Computed values

## CH₃-functionalized a-SiO₂ with 4.1 Si-CH₃ sites per nm², P atom (in a molecule with no bond to the surface; bonded to 3 O and C) of intact adsorbed BuPO3H2, surface coverage 0.69 nm⁻²
r²SCAN ΔSCF on r²SCAN+rVV10 geometries results
remark: its lab check passed, but had no case like this; one small patch, and a learned potential made the glass
P 2p3/2 core-level binding energy (CLBE, from the surface's pre-adsorption vacuum level, aligned to one measured peak): 137.97 eV